First-principles data

## LiNbO₂(0001) grown on Ca₂Si(100)
r2SCAN+rVV10 with HSE06 band edges results
Ev(LiNbO₂) - Ev(Ca₂Si): -1.47 eV
Ec(LiNbO₂) - Ec(Ca₂Si): 0.215 eV

## cubic GeTe(100) grown on GaAs(100), lattice match 2
r2SCAN+rVV10 with HSE06 band edges results
Ev(GeTe) - Ev(GaAs): 0.0971 eV
Ec(GeTe) - Ec(GaAs): -0.927 eV

## PdS₂(001) grown on MgGeP₂(100)
r2SCAN+rVV10 with HSE06 band edges results
Ev(PdS₂) - Ev(MgGeP₂): 0.620 eV
Ec(PdS₂) - Ec(MgGeP₂): -0.559 eV

## rhombohedral Al₂O₃(0001) grown on TiS₂(0001)
r2SCAN+rVV10 with HSE06 band edges results
Ev(Al₂O₃) - Ev(TiS₂): -0.843 eV
Ec(Al₂O₃) - Ec(TiS₂): 6.74 eV

## Li₂O(111) grown on cubic HfO₂(111)
r2SCAN+rVV10 with HSE06 band edges results
Ev(Li₂O) - Ev(HfO₂): 3.03 eV
Ec(Li₂O) - Ec(HfO₂): 4.27 eV

## I4/mmm Ca2ZnN2(110) on P63mc GaN(10-10)
r2SCAN+rVV10 with HSE06 band edges results
Ev(Ca₂ZnN₂) - Ev(GaN): 0.130 eV
Ec(Ca₂ZnN₂) - Ec(GaN): -1.47 eV

## ZnAl₂O₄(110) grown on InP(110)
r2SCAN+rVV10 with HSE06 band edges results
Ev(ZnAl₂O₄) - Ev(InP): -2.98 eV
Ec(ZnAl₂O₄) - Ec(InP): 1.67 eV

## AlAs(110) grown on DyNiSb(110)
r2SCAN+rVV10 with HSE06 band edges results
remark: 4f levels left out
Ev(AlAs) - Ev(DyNiSb): -0.762 eV
Ec(AlAs) - Ec(DyNiSb): 0.786 eV

## Fdd2 PtF4(110) on R-3m Th3N4(0001)
r2SCAN+rVV10 with HSE06 band edges results
Ev(PtF₄) - Ev(Th₃N₄): -2.16 eV
Ec(PtF₄) - Ec(Th₃N₄): -1.09 eV

## La₂Zr₂O₇(110) grown on ErNiSb(110)
r2SCAN+rVV10 with HSE06 band edges results
remark: 4f levels left out
Ev(La₂Zr₂O₇) - Ev(ErNiSb): -4.47 eV
Ec(La₂Zr₂O₇) - Ec(ErNiSb): 0.675 eV

## YNbO₄(010) grown on Nb₂O₅(111)
r2SCAN+rVV10 with HSE06 band edges results
Ev(YNbO₄) - Ev(Nb₂O₅): -0.491 eV
Ec(YNbO₄) - Ec(Nb₂O₅): 0.586 eV

## CsS(101) grown on Sb₂Te₃(0001)
r2SCAN+rVV10 with HSE06 band edges results
Ev(CsS) - Ev(Sb₂Te₃): 0.0917 eV
Ec(CsS) - Ec(Sb₂Te₃): 2.58 eV

## KLuS₂(101̄4) grown on RbLuS₂(101̄4)
r2SCAN+rVV10 with HSE06 band edges results
Ev(KLuS₂) - Ev(RbLuS₂): -0.135 eV
Ec(KLuS₂) - Ec(RbLuS₂): -0.0855 eV

## Tm₂O₃(110) grown on CaF₂(110)
r2SCAN+rVV10 with HSE06 band edges results
remark: 4f levels left out
Ev(Tm₂O₃) - Ev(CaF₂): 3.14 eV
Ec(Tm₂O₃) - Ec(CaF₂): -0.707 eV

## ZnSe(110) grown on Pb₂ZrTiO₆(110) [perovskite (100)], lattice match 2
r2SCAN+rVV10 with HSE06 band edges results
Ev(ZnSe) - Ev(Pb₂ZrTiO₆): 0.983 eV

## rhombohedral Ga₂O₃(0001) grown on tetragonal ZrO₂(001), lattice match 2
r2SCAN+rVV10 with HSE06 band edges results
Ev(Ga₂O₃) - Ev(ZrO₂): 0.908 eV
Ec(Ga₂O₃) - Ec(ZrO₂): -0.150 eV
lab value: the interface of Ga2O3 with ZrO2: valence band offset 0.3 eV (ZrO2's edge is the higher, Ga2O3 is beta phase); the interface of ZrO2 with Ga2O3: conduction band offset 1.2 eV (ZrO2's edge is the higher, single crystal, ZrO2 by ALD, XPS Kraut method)